- (10-10)-oriented hcp palladium surface (P63/mmc), film thickness 19.2 Å: DFT-r2SCAN γ_surf 1.56 J/m^2; vs experiment: Pd (fcc, Fm-3m): mean surface energy 2.1 J/m²
- thallium lead iodide (TlPbI3) (Cmcm), (110) face, film thickness 8.7 Å: MACE-MPA-0 (machine-learned potential) γ_surf 0.10 J/m^2
- LiFeN (P63mc), (11-20) surface, 4.4 Å film: DFT-PBEsol (remark: doubtful) γ_surf 1.91 J/m^2
- (111)-oriented Tl2WCl6 surface (Fm-3m), film thickness 17.4 Å: DFT-PBEsol (remark: doubtful: it includes the strain energy of another functional's geometry) γ_surf 0.06 J/m^2